r2SCAN+D3(BJ) run on zinc-blende BP [F-43m], (110) surface, 9.6 Å film (remark: doubtful: it includes the strain energy of another functional's geometry) finished: surface formation energy = 2.4 J/m²
r2SCAN meta-GGA run on BiKS2 [R-3m, no. 166], (10-10) facet, 3.6 Å thin film finished: surface formation energy = 0.5 J/m²
DFT (PBE) run on NbTa2Ge4Si2 [C222, no. 21], (001) facet, 6.7 Å thin film finished: density of states N(E) averaged over approximately EF ± 0.2 eV = 1.048 states/eV per atom
PET-OMat-S (machine-learned potential) run on Ge4SSe3 [Pm, no. 6], neutral Ge_S center, relative to the pure elements, supercell of 32 atoms (remark: doubtful: it includes the strain energy of another functional's geometry) finished: formation energy = 2.1 eV